Compound	Space group	Case	Method	Remark	Result
ScZn₂BiO₆	R3	neutral Sc on the Zn site (site 1 of 2), 40-atom supercell	r2SCAN	-	cell spin magnetic moment 1 μ_B; largest single-site spin moment (m_max) 0.175 μ_B
Ba₆PtS₅	C2/m	-	HSE06	-	computed widest DOS gap near the Fermi level EF 3.293 eV; computed highest occupied to lowest unoccupied eigenvalue gap 3.293 eV
NbWSSe₃	Pmn2₁	Cl atom occupying a S lattice site, on 1 of 4 sublattice sites	HSE06+D3(BJ)	-	density of electronic states g(E) within roughly 0.4 eV on either side of the Fermi level 0.268 states/eV per atom
NbVMo₃	Cmcm	(0 0 1)-oriented surface, 6.6 Å thick film	BEEF-vdW	doubtful: it includes the strain energy of another functional's geometry	surface formation energy 2.84 J/m^2
AgCu₇	Cmmm	neutral Cu vacancy (site 3 of 3), 32-atom supercell	AM05	-	density of electronic states g(E) within roughly 0.4 eV on either side of the Fermi level 0.301 states/eV per atom
Ti₂MoAu	Fm3̄m	(1 1 0)-oriented surface, 6.7 Å thick film	r2SCAN	-	surface formation energy 2.14 J/m^2
Pt₇Cu	Fm3̄m	Au atom occupying a Pt lattice site (next to 12 Pt), on 1 of 28 sublattice sites	PBEsol	-	density of electronic states g(E) within roughly 0.4 eV on either side of the Fermi level 1.141 states/eV per atom
Ti₅NbAl₆	Immm	-	r2SCAN	-	volume per atom 16.1 Å³ per atom
BaLaNO	Pmc2₁	neutral F at an interstitial site, 32-atom simulation cell, with respect to the elemental phases	HSE06	doubtful: it includes the strain energy of another functional's geometry	E_form -3.86 eV
TiTaWAl	-	(110)-oriented film, with a thickness of about 12 Å	PBEsol	-	a-axis length 4.612 Å; b 6.067 Å; mean nearest-neighbor separation 2.693 Å; out-of-plane distance between the outermost atoms 9.647 Å
double perovskite LiLa₂SbO₆	-	(0 1 0)-oriented surface, 8.6 Å thick film	MACE-MPA-0 (machine-learned potential)	-	surface formation energy 1.05 J/m^2
Zr2BN	Cmcm	(001) surface, 6.4 Å film	HSE06	-	density of electronic states g(E) within roughly 0.2 eV on either side of the Fermi level 0.386 states/eV per atom